Calculated properties

r2SCAN gives orthorhombic TiLa$_2$O$_5$ (under biaxial strain of -2% in the (010) plane) an elastic strain energy of 7.408 meV per atom and an avg. in-plane stress (+ = tension) of -3.671 GPa.

PBE predicts that NbTaK$_2$O$_6$ (space group No. 123) (uniaxial strain ∥ [001]: -1.2%) has a cell length a of 4.033 angstrom, a unit-cell parameter c of 7.955 angstrom, a density of 5.750 g/cm³, a mean nearest-neighbor separation of 2.167 angstrom, a distance from niobium to the closest atom in its first coordination shell of 1.988 angstrom and a largest Nb–ligand distance in the first coordination shell of 2.017 angstrom.

PBE predicts that TiMg$_4$Sr (space group No. 187) has a total magnetic moment per atom of 0.2 μB per atom.

AM05 predicts that Zn$_3$Au (space group No. 221) has a Fermi velocity averaged over the Fermi surface of 12.46 10⁵ m/s.

PBEsol gives ordered W$_{0.5}$Mo$_{0.5}$O$_3$ (space group No. 103) (under 5 GPa) a cell length a of 5.104 angstrom, a unit-cell parameter c of 7.801 angstrom, a density of 6.141 g/cm³, a mean nearest-neighbor separation of 1.814 angstrom, a distance from molybdenum to the closest atom in its first coordination shell of 1.719 angstrom and a largest Mo–ligand distance in the first coordination shell of 1.884 angstrom.

GLLB-SC gives TaBiBa$_2$O$_6$ (space group No. 25) (uniaxial [001] strain of +3%, laterally clamped) (remark: doubtful: the k-points may have missed a band edge, or a crossing of bands) an effective mass of electrons of 1.27 m0.

PBEsol gives ordered W$_{0.5}$Mo$_{0.5}$N (space group No. 164) a mean atomic volume of 10 Å3/atom.

r2SCAN predicts that HfW2TiSi8 (space group Amm2) has a density of states within about 0.4 eV of the Fermi energy of 0.383 states/eV per atom.

HSE06@PBE gives AgBiSeTe (space group R3m) a computed lowest direct band-gap energy E$_{dir}$ of 1.554 eV.

PBEsol gives Zn$_2$MgO$_3$ (space group No. 8) (under biaxial strain of +2.4% in the (100) plane) an elastic strain energy of 7.414 meV per atom and an avg. in-plane stress (+ = tension) of 4.321 GPa.

PBEsol predicts that Ca6N2PSb (space group P4/mmm) has a density of 3.283 g/cm³, a mean nearest-neighbor separation of 2.555 angstrom, a cell length a of 4.741 angstrom, a unit-cell parameter c of 9.480 angstrom and a mean bond length between the Sb site and its 12 nearest neighbours of 3.387 angstrom.

PBEsol gives GaBAsSb (space group R3m) a heat of formation of 0.2 eV per atom.

PBEsol predicts that K$_4$PBr (space group No. 166) has an isotropic shear modulus μ (Hill approximation) of 6.13 GPa, a Young's modulus E in the Hill approximation of 15.45 GPa, an elastic tensor component C$_{11}$ of 23.06 GPa, an elastic tensor component C$_{12}$ of 8.49 GPa, an elastic tensor component C$_{13}$ of 6.36 GPa and an elastic tensor component C$_{33}$ of 13.12 GPa.

MACE-MPA-0 (machine-learned potential) predicts that ordered Ge$_{0.25}$Si$_{0.75}$ (space group No. 115) has an elastic tensor component C$_{44}$ of 59.31 GPa.

PBE predicts that WTa (space group No. 65) has a mean atomic volume of 17 Å3/atom.

PET-OMat-S (machine-learned potential) gives ordered W$_{0.125}$Mo$_{0.875}$N (space group No. 156) a lowest optical-branch frequency at the BZ center (negative for an imaginary mode) of -72.74 1/cm.

PBEsol gives FeMnY$_2$O$_6$ (space group No. 187) (under 8 GPa) (remark: not the ground state; doubtful) a density of states within about 0.2 eV of the Fermi energy of 0.358 states/eV per atom and a spin polarization near the Fermi level of -14.12 %.

PBE gives AgAl3 (space group Pm-3m) a mean atomic volume of 17 Å3/atom.

r2SCAN gives Nb2O8TiW (space group Cm) (9 GPa) (remark: doubtful: the cells may differ in a second way, such as a distortion that only some of them made, so their differences needn't come from the stated change) a cell length a of 12.25 angstrom, a unit-cell parameter b of 3.954 angstrom, a unit-cell parameter c of 6.263 angstrom, a density of 6.260 g/cm³, a mean nearest-neighbor separation of 1.898 angstrom and a distance from tungsten to the closest atom in its first coordination shell of 1.893 angstrom.

PW91 gives Sn$_3$Na (space group No. 221) a density of states within about 0.2 eV of the Fermi energy of 0.433 states/eV per atom.

PET-OMat-S (machine-learned potential) predicts that Hf$_2$Pb$_2$N$_3$F$_3$ (space group No. 47) (under 8 GPa) has a mean atomic volume of 14 Å3/atom.

PBEsol gives WVN2 (space group P4/mmm) (remark: doubtful) a spin polarization near the Fermi level of 15.97 % and a maximum local spin moment of 0.647 μB.

PBE+D3(BJ) gives ReSSe (space group P-3m1) (remark: without LO-TO splitting) a maximum zone-center phonon frequency (no LO-TO splitting) of 377 1/cm.

r2SCAN predicts that Cd$_2$AsI (space group No. 187) has a mean atomic volume of 27 Å3/atom.

SCAN predicts that ordered Hf$_{0.5}$Zr$_{0.5}$O$_2$ (space group No. 18) has a computed lowest direct band-gap energy E$_{dir}$ of 4.901 eV.

GW (G₀W₀@PBE) gives zinc blende CdS (under 6 GPa) a computed lowest direct band-gap energy E$_{dir}$ of 2.357 eV. Experiment gives CdS (cubic, F-43m) at ambient pressure a band gap of 2.5 eV (298 K).

Stillinger-Weber (force field) predicts that ordered ZnSe$_{0.5}$Te$_{0.5}$ (space group No. 115) (uniaxial strain ∥ [110]: -1%) (remark: without LO-TO splitting) has a maximum zone-center phonon frequency (no LO-TO splitting) of 315 1/cm.

PBE+D3(BJ) gives TaYBr$_7$Cl (space group No. 1) (under biaxial strain of -1.2% in the (100) plane) a computed lowest direct band-gap energy E$_{dir}$ of 1.601 eV.

PBEsol gives W$_2$GaCuO$_8$ (space group No. 15) (under biaxial strain of +2% in the (100) plane) a m$_h$* (harmonic average over directions) of 2.119 m0, an elastic strain energy of 6.774 meV per atom and an avg. in-plane stress (+ = tension) of 5.311 GPa.

PBEsol predicts that Ti$_2$PbBaO$_6$ (space group No. 38) (in the BaPbSn$_2$O$_6$ lattice) has a computed lowest direct band-gap energy E$_{dir}$ of 2.741 eV.

PBE gives trigonal Bi$_2$Pt (space group No. 157) (under biaxial strain of -1.2% in the (0001) plane) (remark: doubtful) an elastic strain energy of 2.511 meV per atom.

PBE gives Ag$_2$LaLi (space group No. 123) a heat of formation of -0.1 eV per atom.